Computed values

Compound & Symmetry & Case & Method & Result \\
\hline
B1 Pt6 Ti2 & Fm3̄m & - & GAM & density of states within about 0.2 eV of the Fermi level 1.436 states/eV per atom; spin polarisation near the Fermi level 73.68 %; largest spin moment on one atom 0.840 μB \\
Ge1 Li3 & Fm3̄m & - & PBEsol+SOC & density of states within about 0.2 eV of the Fermi level 0.327 states/eV per atom \\
Al5 Ir1 Ni3 Ru1 & P4mm & +3% biaxial strain in the (001) plane & GGA-PBEsol & density of states within about 0.2 eV of the Fermi level 0.348 states/eV per atom; mean in-plane stress, positive in tension 6.597 GPa \\
Ag2 Cu1 In2 Pd1 & P3m1 & - & r²SCAN & density of states within about 0.2 eV of the Fermi level 0.250 states/eV per atom \\